Calculations on the gas-phase reaction Pt(Me-amd)2 → Pt(Me-amd) + Me-amd (Me-amd: N,N'-dimethylacetamidinato) with a collision-limit estimate on CCSD(T)//PBE0-D3(BJ) (remark: not checked against measurements; the program warned about an electronic state) yield an upper-bound log10 k(p→∞) at 200 °C, with k in s⁻¹ of -30.7, an upper-bound log10 k(p→∞) at 300 °C, with k in s⁻¹ of -21.6 and an upper-bound log10 k(p→∞) at 400 °C, with k in s⁻¹ of -15.1.
Calculations on the gas-phase reaction NbF5(NCMe) → NbF5 + MeCN (NCMe: acetonitrile) with a collision-limit estimate on r2SCAN-D4//PBE0-D3(BJ) (remark: not checked against measurements) yield an upper-bound log10 k(p→∞) at 200 °C, with k in s⁻¹ of 8.4, an upper-bound log10 k(p→∞) at 300 °C, with k in s⁻¹ of 9.9 and an upper-bound log10 k(p→∞) at 400 °C, with k in s⁻¹ of 11.0.
Calculations on the gas-phase reaction HfF(OMe)3 → Hf(OMe)3 + F with a collision-limit estimate on ωB97M(2)//PBE0-D3(BJ) (remark: not checked against measurements) yield an upper-bound log10 k(p→∞) at 200 °C, with k in s⁻¹ of -54.6, an upper-bound log10 k(p→∞) at 300 °C, with k in s⁻¹ of -41.9 and an upper-bound log10 k(p→∞) at 400 °C, with k in s⁻¹ of -33.0.
With a collision-limit estimate on ωB97M(2)//PBE0-D3(BJ), we obtain for the gas-phase reaction ZrCpBr3 → ZrCpBr2 + Br (remark: not checked against measurements) an upper-bound log10 k(p→∞) at 200 °C, with k in s⁻¹ of -26.4, an upper-bound log10 k(p→∞) at 300 °C, with k in s⁻¹ of -18.9 and an upper-bound log10 k(p→∞) at 400 °C, with k in s⁻¹ of -13.6.
With a collision-limit estimate on r2SCAN-D4//PBE0-D3(BJ), we obtain for the gas-phase reaction Ti(NHMe)(OMe)3 → Ti(OMe)3 + NHMe (remark: not checked against measurements) an upper-bound log10 k(p→∞) at 200 °C, with k in s⁻¹ of -15.3, an upper-bound log10 k(p→∞) at 300 °C, with k in s⁻¹ of -9.3 and an upper-bound log10 k(p→∞) at 400 °C, with k in s⁻¹ of -5.0.
With a collision-limit estimate on PBE0-D3(BJ), we obtain for the gas-phase reaction Rh(C5Me5)(CO)2 → Rh(CO)2 + C5Me5 (remark: not checked against measurements) an upper-bound log10 k(p→∞) at 200 °C, with k in s⁻¹ of -18.0, an upper-bound log10 k(p→∞) at 300 °C, with k in s⁻¹ of -11.3 and an upper-bound log10 k(p→∞) at 400 °C, with k in s⁻¹ of -6.6.
Calculations on the gas-phase reaction Cu(NMe2) → Cu + NMe2 with a collision-limit estimate on CCSD(T)//PBE0-D3(BJ) (remark: not checked against measurements; the program warned about an electronic state) yield an upper-bound log10 k(p→∞) at 200 °C, with k in s⁻¹ of -6.1, an upper-bound log10 k(p→∞) at 300 °C, with k in s⁻¹ of -2.2 and an upper-bound log10 k(p→∞) at 400 °C, with k in s⁻¹ of 0.5.
Calculations on the gas-phase reaction Y(C5Me5)3 → Y(C5Me5)2 + C5Me5 with a collision-limit estimate on PBE0-D3(BJ) (remark: not checked against measurements) yield an upper-bound log10 k(p→∞) at 200 °C, with k in s⁻¹ of 1.6.
Calculations on the gas-phase reaction Pt(PF3)3 → Pt(PF3)2 + PF3 with a collision-limit estimate on ωB97M-V//PBE0-D3(BJ) (remark: not checked against measurements) yield an upper-bound log10 k(p→∞) at 200 °C, with k in s⁻¹ of 4.7, an upper-bound log10 k(p→∞) at 300 °C, with k in s⁻¹ of 7.2 and an upper-bound log10 k(p→∞) at 400 °C, with k in s⁻¹ of 9.0.
Calculations on the gas-phase reaction SnCpMe3 → SnMe3 + Cp with a collision-limit estimate on ωB97M(2)//PBE0-D3(BJ) (remark: not checked against measurements) yield an upper-bound log10 k(p→∞) at 400 °C, with k in s⁻¹ of 0.1.
With a collision-limit estimate on ωB97M-V//PBE0-D3(BJ), we obtain for the gas-phase reaction Ru(Me-amd)2(CO)2 → Ru(Me-amd)2(CO) + CO (Me-amd: N,N'-dimethylacetamidinato) (remark: not checked against measurements) an upper-bound log10 k(p→∞) at 200 °C, with k in s⁻¹ of 0.3.
Calculations on the gas-phase reaction V(SiMe3)Cl3 → VCl3 + SiMe3 with a collision-limit estimate on CCSD(T)//PBE0-D3(BJ) (remark: not checked against measurements; the program warned about an electronic state) yield an upper-bound log10 k(p→∞) at 200 °C, with k in s⁻¹ of -0.7, an upper-bound log10 k(p→∞) at 300 °C, with k in s⁻¹ of 2.8 and an upper-bound log10 k(p→∞) at 400 °C, with k in s⁻¹ of 5.3.
With a collision-limit estimate on r2SCAN-D4//PBE0-D3(BJ), we obtain for the gas-phase reaction Zr(OH)(OMe)3 → Zr(OH)(OMe)2 + OMe (remark: not checked against measurements) an upper-bound log10 k(p→∞) at 200 °C, with k in s⁻¹ of -30.6, an upper-bound log10 k(p→∞) at 300 °C, with k in s⁻¹ of -21.9 and an upper-bound log10 k(p→∞) at 400 °C, with k in s⁻¹ of -15.8.
Calculations on the gas-phase reaction HfCpH3 → HfCpH2 + H with a collision-limit estimate on r2SCAN-D4//PBE0-D3(BJ) (remark: not checked against measurements) yield an upper-bound log10 k(p→∞) at 200 °C, with k in s⁻¹ of -18.7, an upper-bound log10 k(p→∞) at 300 °C, with k in s⁻¹ of -12.4 and an upper-bound log10 k(p→∞) at 400 °C, with k in s⁻¹ of -8.1.
With a collision-limit estimate on PBE0-D3(BJ), we obtain for the gas-phase reaction [IrCl(PF3)2]2 → 2 IrCl(PF3)2 (remark: not checked against measurements) an upper-bound log10 k(p→∞) at 200 °C, with k in s⁻¹ of -4.7, an upper-bound log10 k(p→∞) at 300 °C, with k in s⁻¹ of -0.5 and an upper-bound log10 k(p→∞) at 400 °C, with k in s⁻¹ of 2.5.